{"formula": "SrTc2O8", "sg": "I4/m", "xc": "DFT-PBE", "volumetric mass density [g cm⁻³]": 2.80, "ΔE vs. competing phases [meV per atom]": -292, "cohesive energy E_c [eV/atom]": 5.57}